{"formula": "Sr₂SnPbO₆", "sg": "Pmm2, No. 25", "xc": "DFT-PBEsol", "energy of formation [eV per atom]": -2.0}
{"formula": "CSi₂O₆", "sg": "C222, No. 21", "xc": "DFT (r2SCAN)", "remark": "doubtful: it includes the strain energy of another functional's geometry", "energy of formation [eV per atom]": -2.3}